DFT results

| compound | symmetry | case | method | remark | ideal tensile strength (first peak of the true stress) [GPa] | engineering tensile strain at the peak stress [%] |
|---|---|---|---|---|---|---|
| Si | Fd-3m, no. 227 | ordered alloy with B substituting for 1 of 32 Si atoms, Si31B (I-43m), uncharged cell, stretched in the [111] direction with all other strains free to relax | RPBE | not checked against measurements; earlier instabilities weren't tested; the crystal gives way abruptly | 18.9 | 16.9 |